r2SCAN+U gives Rb2NpF6 (#162) an E_f of -3.56 eV per atom. r2SCAN+rVV10 predicts that HgOsCl6 (C2/c) has an E_f of -0.72 eV per atom. r2SCAN+U predicts that Mn12O7F17 (#1) has an E_f of -2.58 eV per atom. r2SCAN+U gives TlPuTeO6 (Ima2) an E_f of -1.83 eV per atom. r2SCAN+U+rVV10 gives Ag5MnCl8 (#82) an E_f of -0.79 eV per atom. DFT (r2SCAN) predicts that Y6NiSi2S14 (P3) has an E_f of -1.83 eV per atom. DFT (r2SCAN) predicts that TlCrTeO6 (#163) has an E_f of -1.42 eV per atom. DFT (r2SCAN) gives FePt2 (#189) an E_f of -0.27 eV per atom. r2SCAN+rVV10 predicts that Ni(O2)2(SO4)2 (#2) has an E_f of -0.86 eV per atom. DFT (r2SCAN) predicts that Ca2GeN2 (Cmce) has an E_f of -0.96 eV per atom. DFT (r2SCAN) gives La2Cu3AgSn4 (P-4m2) an E_f of -0.48 eV per atom. DFT (r2SCAN) gives Hf4MnIr2 (#166) an E_f of -0.66 eV per atom. DFT (r2SCAN) gives AmS2O9 (#2) an E_f of -1.65 eV per atom. DFT (r2SCAN) predicts that CoSe5 (#10) has an E_f of -0.07 eV per atom. DFT (r2SCAN) gives Ti5ZnAl4 (#123) an E_f of -0.41 eV per atom. r2SCAN+rVV10 gives ZnGa2Te2Se2 (C2) an E_f of -0.58 eV per atom.